Calculated properties

Si0.5Ge0.5(100) with every Si–Ge dimer saturated by OH (on Si) and H (on Ge), adjacent dimers in a row oppositely oriented, surface Ge atom (bonded to H, Si and Ge, and to C of the adsorbate; 1.4 Å below the adsorbate-free surface's top heavy atom) beside reacted hexafluoroacetylacetone (enol) (inserted into a surface Ge-Si bond), at a coverage of 0.82/nm² / r2SCAN on r2SCAN+rVV10 geometries (remark: one random arrangement of the alloy; other products may be lower) / ground-state QTAIM charge of Ge: 0.48 e / Bader charge of Ge with the core hole (hole charge included): 0.18 e
intermetallic Ru2Al3 [I4/mmm], germanium diffusion by exchange with a vacancy, Al-site substitutional–vacancy pair, vacancy also on the Al site / r2SCAN / Bader atomic charge of germanium in the transition-state configuration: -0.34 e / local magnetic moment on Ge in the transition state: 0 μ_B / transition-state relaxation volume: -5.8 Å³ / shortest Ge–Ru separation in the transition-state geometry: 2.48 angstrom / shortest Ge–Al separation in the transition-state geometry: 2.57 angstrom
added Ge atom in a-Cu50Ta50, inserted into the largest voids, then relaxed, average over sites / r2SCAN (remark: a learned potential made the glass) / atoms-in-molecules (AIM) charge on Ge at the saddle of the easiest diffusion jump: -0.49 e / Bader volume of Ge at the transition state of the easiest hop: 16.1 Å³ / local moment on the Ge atom at the top of the lowest migration barrier: 0 μ_B / d_NN(Ge) at the saddle point of the lowest-barrier hop: 2.27 angstrom
Ge-I, (Sb_Ge–H_i) defect complex, 0 charge state, lattice parameters fixed at experimental values / r2SCAN / average partial charge from Bader analysis of 3 germanium atoms 6.2 Å away from the defect center: -0.01 e
added Ge atom in a-ZrO2, q = +4, mean over supercells / r2SCAN (remark: a learned potential made the glass; a saddle is unconfirmed) / Q_Bader(Ge) at the saddle point of the migration path: 2.40 e / total magnetic moment at the transition state of migration: 0.0 μ_B / distance from Ge to its nearest atom at the transition state of migration: 1.73 angstrom / deformation energy of the glass at the diffusion transition state: 10.40 eV
hexagonal La2O3 [P-3m1], (Ge_La–N_O) defect complex, charge 0, on the O site with 4 La at 2.37 to 2.45 Å, atom: Ge with 1 N at 1.80 Å and 3 O at 1.81 to 1.87 Å, part of the defect / r2SCAN / Ge Bader charge q (ground state): 2.19 e
W2N (tungsten nitride) [I41/amd], interstitial germanium diffusion / r2SCAN / QTAIM charge of Ge in the ground-state configuration: -0.76 e / magnetic moment of the germanium atom in the minimum-energy configuration: 0 μ_B / defect relaxation volume in the ground state: 22.9 Å³ / d_min(Ge-W) in the lowest-energy configuration: 2.35 angstrom / d_min(Ge-N) in the lowest-energy configuration: 2.78 angstrom
ZrB2 (zirconium boride) [P6/mmm], germanium diffusion by exchange with a vacancy, Zr-site substitutional–vacancy pair, vacancy also on the Zr site / r2SCAN / QTAIM charge of Ge in the ground-state configuration: 0.35 e / magnetic moment of the germanium atom in the minimum-energy configuration: 0 μ_B / defect relaxation volume in the ground state: -2.2 Å³ / d_min(Ge-B) in the lowest-energy configuration: 2.08 angstrom / d_min(Ge-Zr) in the lowest-energy configuration: 2.70 angstrom